Calculated properties

tetragonal CaPtAgGe2 (I-4m2)
functional: hybrid DFT (HSE06)
formation energy per atom: -0.53 eV atom⁻¹

In3Al2N4As (R3m), -2% biaxial strain in the (10-10) plane
functional: DFT (r2SCAN)
electronic density of states near the Fermi level (within about 0.2 eV): 0.050 states/eV per atom
E(ε) − E(0): 9.048 meV/atom
mean in-plane stress (negative in compression): -4.593 GPa

monoclinic YHTeSe (Pm)
functional: HSE06+D3
volume: 27.6 Å^3/atom

YZr3 (P4/mmm)
functional: AM05
electronic density of states near the Fermi level (within about 0.2 eV): 1.532 states/eV per atom
mean Fermi speed: 2.686 10⁵ m/s